DFT results

Calculations on chalcopyrite lithium indium diselenide with GW (G0W0@r²SCAN) yield a theoretical direct band gap of 3.013 eV. As measured, LiInSe2 (orthorhombic, Pna21) has a band gap of 2.86 eV (direct).